compound & symmetry & case & method & remark & result \\
\hline
Ba6GaBiSb & P-6 & - & MS-PBEl & doubtful: it includes the strain energy of another functional's geometry & mixing energy relative to Ba$_6$GaSb$_2$ and Ba$_6$GaBi$_2$ in the P-62m structure 0.491 meV/atom \\
La$_4$AgIn & P4/mmm & - & optB86b-vdW & - & computed VBM–CBM gap 0.00 eV \\
(110) LaAgZn$_2$ surface & Fm-3m & 9.7 Å film & HSE06 hybrid DFT & - & WF 3.45 eV \\
NbPt$_{12}$Zn$_3$ & P4/mmm & cobalt substitutional on platinum (Co$_\text{Pt}$) (site 2 of 5), 1 in 24 & r2SCAN meta-GGA & - & lattice constant a 3.930 Å; c-axis lattice parameter 15.44 Å; avg. dopant–NN distance (12 neighbors) 2.718 Å; relative variation of the volume per atom -0.528 % \\
Zr$_4$IrGa & I422 & neutral zirconium monovacancy (V$_\text{Zr}$), 24-atom cell & MS-PBEl & - & electronic DOS in a window of about ±0.4 eV centered on the Fermi energy 1.086 states/eV per atom \\
Cs2AgAuTe2 & P-6m2 & - & HSE12 & - & computed VBM–CBM gap 0.50 eV \\
(110) chalcopyrite BeGeAs$_2$ surface & - & 15.3 Å film & HSE06 hybrid DFT & - & computed minimum direct band gap 1.529 eV \\
HfZr2Cu & P4/mmm & - & MACE-MPA-0 (machine-learned potential) & - & enthalpy of formation -0.10 eV per atom \\